Q: What does DFT-r2SCAN give for Ba$_3$SnTe$_3$S in Cm?
A: The mean electron mass is 0.40 m_e.

Task: estimate the DFT-r2SCAN result for Ag$_4$Cd$_2$SnGeS$_8$ in Pm (under 4.5 GPa).
Answer: mean electron mass 0.16 m_e

Q: What does DFT-PBEsol give for Na$_6$AsPS$_8$ in Pm (uniaxially strained by +1% along [001]) (remark: doubtful)?
A: The mean electron mass is 1.78 m_e.

Task: estimate the MS2 result for tristrontium tungstate in C2/m (+2% (010) biaxial strain).
Answer: mean electron mass 0.96 m_e

Task: estimate the LAK result for PbLaPSe in R3m.
Answer: mean electron mass 0.67 m_e

Q: What does DFT-r2SCAN give for ZnGa2Se4 in Fd-3m?
A: The mean electron mass is 0.07 m_e.

Q: What does DFT-PBEsol give for Sc$_3$Ga$_2$Al$_3$P$_8$ in Cmm2 (+1.6% (001) biaxial strain)?
A: The mean electron mass is 0.35 m_e.

Q: What does DFT-r2SCAN give for Ba$_2$ZrPdO$_6$ in Fm-3m (remark: doubtful)?
A: The mean electron mass is 0.38 m_e.

Task: estimate the revTPSS result for Li$_2$TaBiO$_6$ in R3.
Answer: mean electron mass 0.72 m_e

Q: What does r²SCAN+rVV10 give for YInTi2O7 in Imma?
A: The mean electron mass is 0.43 m_e.

Task: estimate the DFT-r2SCAN result for MgCd$_3$Te$_4$ in I-42m (+0.75% (110) biaxial strain).
Answer: mean electron mass 0.12 m_e

Task: estimate the DFT-HSE06 result for Pb$_2$LiCuS$_2$F$_2$ in P-4m2.
Answer: mean electron mass 0.37 m_e

Task: estimate the rev-vdW-DF2 result for Pb$_2$HgS$_2$Br$_2$ in C2/m.
Answer: mean electron mass 0.45 m_e

Q: What does rVV10 give for O1-nickel dioxide (+1.6% strain along the [1-100] axis, no transverse cell relaxation) (remark: doubtful: it relaxed to a cell whose proportions differ from the given one's by over 8%)?
A: The mean electron mass is 0.75 m_e.

Task: estimate the DFT-PBEsol result for Cs$_2$Na$_2$HfSe$_4$ in C222 (keeping the Cs$_2$Ag$_2$HfSe$_4$ lattice).
Answer: mean electron mass 0.76 m_e

Task: estimate the DFT-r2SCAN result for Sr$_2$LaNbO$_6$ in C2/m (remark: doubtful).
Answer: mean electron mass 0.93 m_e

Q: What does DFT-PBEsol give for Rb$_2$KCu$_3$Sb$_2$ in R-3m?
A: The mean electron mass is 0.42 m_e.

Q: What does DFT-HSE06 give for Al$_2$Ga$_2$S$_5$Se in C2?
A: The mean electron mass is 0.47 m_e.

Task: estimate the rVV10 result for C$_2$H$_6$N$_{10}$O$_2$ in P-1 (under 3 GPa) (remark: doubtful: two programs disagree under rVV10).
Answer: mean electron mass 2.95 m_e

Q: What does TASK give for RbInS$_2$ in R-3m?
A: The mean electron mass is 0.47 m_e.

Q: What does OFR2 give for Cd$_2$Ge$_3$O$_8$ in C2/m?
A: The mean electron mass is 0.23 m_e.

Q: What does GLLB-SC give for Sc2Ga4AlInO12 in C2 (+1% uniaxial strain along [100]) (remark: doubtful: the differences between the cells may be largely numerical noise or rounding)?
A: The mean electron mass is 0.40 m_e.

Q: What does DFT-HSE06 give for NaLiZnTe$_2$ in P3m1?
A: The mean electron mass is 0.14 m_e.

Q: What does TPSS give for zinc blende beryllium sulfide?
A: The mean electron mass is 0.35 m_e.

Task: estimate the DFT (LDA) result for CaPbTe$_2$ in P4/mmm.
Answer: mean electron mass 0.12 m_e

Q: What does rSCAN give for post-aragonite calcium carbonate in Pmmn (remark: doubtful)?
A: The mean electron mass is 1.82 m_e.

Q: What does DFT-HSE06 give for PtSeO$_4$ in Cmcm (under 5 GPa)?
A: The mean electron mass is 0.48 m_e.

Task: estimate the DFT (LDA) result for LiBi$_4$Nb$_3$O$_{14}$ in C2/c (+3% [001]/[010] shear strain).
Answer: mean electron mass 1.15 m_e

Task: estimate the DFT-HSE06 result for Li$_2$RaTiSe$_4$ in I-42m.
Answer: mean electron mass 4.23 m_e

Q: What does DFT (LDA) give for Lu2Si2O7 in C2/m (at 3 GPa)?
A: The mean electron mass is 0.48 m_e.

Q: What does DFT-r2SCAN give for CaFeOTe in Cmcm?
A: The mean electron mass is 1.37 m_e.

Task: estimate the HISS+SOC result for Pb$_2$Lu$_2$O$_5$ in P4/mmm.
Answer: mean electron mass 0.33 m_e